formula, symmetry, method, shear modulus μ [GPa], Young's modulus E [GPa]
Cs6HfS4, P63mc, r2SCAN+rVV10, 8, 19